Calculated properties

r2SCAN+rVV10 run on Ba2LaS3 in C2/m finished: CIE L* = 29, CIE 1976 a* coordinate = 3, b* value = -16, CIE 1976 a,b chroma = 17
r2SCAN+rVV10 run on rhombohedral Sr3La3YTe8 in R-3m, No. 166 finished: CIE L* = 51, CIE 1976 a* coordinate = 1, b* value = -16, CIE 1976 a,b chroma = 16
DFT-r2SCAN run on monoclinic Ca3Zn7Ga4 in C2/m, No. 12 finished: CIE L* = 85, CIE 1976 a* coordinate = -1, b* value = 5, CIE 1976 a,b chroma = 5
DFT-r2SCAN run on Mg3Pd4Ga in I4/mmm finished: CIE L* = 81, CIE 1976 a* coordinate = 3, b* value = 15, CIE 1976 a,b chroma = 15
r2SCAN+rVV10 run on tetragonal CaZnBi2 in I4/mmm, No. 139 finished: CIE L* = 74, CIE 1976 a* coordinate = 1, b* value = -14, CIE 1976 a,b chroma = 14
DFT-r2SCAN run on La2Ga3Si in Fmmm finished: CIE L* = 73, CIE 1976 a* coordinate = 8, b* value = 3, CIE 1976 a,b chroma = 9
DFT-r2SCAN run on tetragonal BaAu4Al8Si in I4/mmm, No. 139 finished: CIE L* = 68, CIE 1976 a* coordinate = 1, b* value = -5, CIE 1976 a,b chroma = 5
DFT-r2SCAN run on trigonal ScNi2In2 in P-3m1, No. 164 finished: CIE L* = 74, CIE 1976 a* coordinate = 5, b* value = -1, CIE 1976 a,b chroma = 5
DFT-r2SCAN run on cubic Ba2TaNbO6 in Fm-3m, No. 225 finished: CIE L* = 40, CIE 1976 a* coordinate = 42, b* value = 22, CIE 1976 a,b chroma = 48
DFT-r2SCAN run on cubic MnFeRuGe in F-43m, No. 216 finished: CIE L* = 76, CIE 1976 a* coordinate = 1, b* value = -3, CIE 1976 a,b chroma = 3
DFT-r2SCAN run on cubic PdCuZnIn in F-43m, No. 216 finished: CIE L* = 72, CIE 1976 a* coordinate = 30, b* value = 0.00, CIE 1976 a,b chroma = 30
DFT-r2SCAN run on tetragonal LaPt2Ga2 in I4/mmm, No. 139 finished: CIE L* = 76, CIE 1976 a* coordinate = 5, b* value = 10, CIE 1976 a,b chroma = 11